Computed values

the tetragonal Nb<sub>4</sub>Mo(101) surface (#87) (8.8 Å film) was studied in HSE, where its density of electronic states g(E) within roughly 0.2 eV on either side of the Fermi level equals 0.805 states/eV per atom.
Within OFR2, Cu7Al3 (C2/m) is found to have a density of electronic states g(E) within roughly 0.2 eV on either side of the Fermi level of 0.266 states/eV per atom.
the rhombohedral Hf<sub>6</sub>NO(10-10) surface (#148) (8.0 Å film) was studied in r²SCAN, where its density of electronic states g(E) within roughly 0.2 eV on either side of the Fermi level equals 0.638 states/eV per atom.
A sheet of In3GaTeSe3 (Pm) (1 layer) was studied in MVS (remark: doubtful), where its electron affinity (EA) equals 3.65 eV.
A nanosheet of trigonal InSnSe<sub>3</sub> (#162) (2 layers) was studied in r²SCAN+D3(BJ), where its valence band maximum below the vacuum level equals 5.82 eV.
the cubic MgZrRhIn(110) surface (#216) (4.6 Å film) was studied in HSE, where its electron work function equals 3.80 eV.
the tetragonal MoGaO<sub>4</sub>(110) surface (#109) (4.6 Å film) was studied in HSE, where its maximum local spin moment equals 0.532 μ_B.
orthorhombic TiRu<sub>4</sub>SiGe<sub>2</sub> (#47) was studied in r²SCAN, where its volumetric mass density equals 9.648 g/cm³, its nearest-neighbor distance averaged over all atoms equals 2.569 Å, its cell parameter a equals 3.024 Å, its lattice parameter b equals 4.226 Å, its unit-cell edge length c equals 8.424 Å and its mean interatomic distance between silicon and its 8 nearest neighbouring atoms equals 2.568 Å.